[HISS] an O vacancy with 2 N in place of 2 O beside it near the interface of amorphous HfO2 on amorphous In2O3, 1.3 Å into the amorphous In2O3 from interface 1 (remark: one site in one model; a nearby site is lower; a lower state of another sort isn't counted; a lower structure may be missing; the defect moves or rebonds away from this site; an unsure charge correction; not checked against measurements): passivation reaction energy (negative if exothermic) exchanging atoms with N2 molecules and O2 molecules (Fermi level at mid-gap of amorphous In2O3) = 4.69 eV
[DFT (PBEsol)] Nb_3 cluster adsorbed on Rh(111), lowest-energy flat-lying configuration: shortest Nb-Nb distance within the cluster = 3.12 Å, shortest distance to a surface Rh atom = 2.31 Å, net Bader charge on the cluster = 2.38 e, net Hirshfeld spin moment on the cluster = 0.0 μB, adhesion energy against the free cluster frozen in this shape (positive if bound) = 17.26 eV
[PBEsol on r2SCAN geometries] nickel monoaluminide in No. 221, Y dissolved, chemical potentials bounded by the elemental phases or spontaneous vacancy formation, competing compounds not considered (remark: the same calculation in r2SCAN missed its lab check; may not be converged with the cell's size; this route is in doubt): equilibrium activation energy of diffusion by Ni vacancies, from its most stable site (Ni-rich) = 6.38 eV, equilibrium activation energy of diffusion by Ni vacancies, from its most stable site (Al-rich) = 3.02 eV
[r2SCAN ΔSCF on r2SCAN+rVV10 geometries] distorted cubic TaN(100) without adsorbates, In atom (bonded to 3 C, and to N of the surface) of intact adsorbed InMe3, adsorbate coverage of 0.65 per nm² (remark: its lab check passed, but had no case like this; the thin slab distorts; the surface is metastable, as it has a lower form; the slab is probably too thin, so it may be 0.4 eV off; its calibration, in a metal, may not carry over; at best metastable, as a reacted form is lower): core-level In 3d5/2 binding energy (from the Fermi level, calibrated to one measured line) = 445.18 eV